Computed values

CH<sub>3</sub> adsorbed on a bare CoSi<sub>2</sub>(111) slab with a Si-Co-Si surface trilayer, undissociated, 0.91 molecules/nm²
functional: vdW-DF2
closest bonding distance of adsorbate C to surface Si: 1.92 Å

Ru(EtCp)2 adsorbed on bare NiSi(010), in the setting Pnma, whose b is the shortest axis, undissociated, 0.44 molecules/nm²
functional: r²SCAN+rVV10
remark: the thin slab distorts; the surface is metastable, as it has a lower form
closest bonding distance of adsorbate C to surface Si: 2.18 Å
largest adsorption-induced change in Ru-C bond length: 0.067 Å
largest adsorption-induced change in C-C bond length: 0.046 Å
largest adsorption-induced change in C-H bond length: 0.022 Å

CHCHC adsorbed on Si-terminated C49-TiSi2(021) (axes a < c < b)
functional: rev-vdW-DF2
shortest interfacial C–Si bond, adsorbate C to surface Si: 1.85 Å
shortest interfacial C–Ti bond, adsorbate C to surface Ti: 2.14 Å
maximum C–C bond distance in the adsorbate: 1.42 Å
r(C–H) within the adsorbate: 1.10 Å

CH<sub>3</sub>C(CH<sub>2</sub>)(CH<sub>3</sub>)N adsorbed on the Si-terminated (112) surface of tetragonal MoSi<sub>2</sub> precovered with Si at 16.9 nm⁻², A = 1.24 nm²
functional: rev-vdW-DF2
remark: the surface itself rearranges; the layer rearranges into a lower form than its reference
shortest interfacial C–Si bond, adsorbate C to surface Si: 1.95 Å
shortest interfacial N–Si bond, adsorbate N to surface Si: 1.76 Å
maximum C–C bond distance in the adsorbate: 1.57 Å
r(C–N) within the adsorbate: 1.51 Å